DFT results

Formula; Space group; Case; experiment; Theory; Result
cotunnite HfO2; Pnma, no. 62; -1% (010) biaxial strain; unstrained HfO2 (tetragonal, P42/nmc): density = 10.01 g/cm³ (theoretical density); PBE; "a 5.498 Å; cell length b 3.361 Å; unit-cell edge length c 6.439 Å; density 11.75 g/cm^3; average nearest-neighbor distance ⟨dNN⟩ 2.129 Å; smallest first-neighbour distance of hafnium 2.128 Å"
SnSeS; P1, no. 1; +0.5% (001) biaxial strain; -; PBE+D3(BJ); "a 6.532 Å; cell length b 6.533 Å; unit-cell edge length c 6.988 Å; density 5.253 g/cm^3; average nearest-neighbor distance ⟨dNN⟩ 2.631 Å; smallest first-neighbour distance of selenium 2.704 Å"
NaCl-type YS; -; P = 2 GPa; "YS (Fm-3m) at ambient pressure: density = 4.83 g/cm³; YS (NaCl type, Fm-3m) at ambient pressure: a = 5.466 Å"; PBEsol; "a 5.424 Å; density 5.035 g/cm^3; average nearest-neighbor distance ⟨dNN⟩ 2.712 Å; smallest first-neighbour distance of sulfur 2.712 Å; first-shell S bond distance (max.) 2.712 Å; dilatation ΔV/V -1.829 %"
PdTe2; Pa-3, no. 205; -; PdTe2 (CdI2 type, P-3m1): density = 8.29 g/cm³ (polycrystal); PBEsol; "a 6.597 Å; density 8.365 g/cm^3; average nearest-neighbor distance ⟨dNN⟩ 2.725 Å; smallest first-neighbour distance of tellurium 2.725 Å; first-shell Te bond distance (max.) 2.977 Å"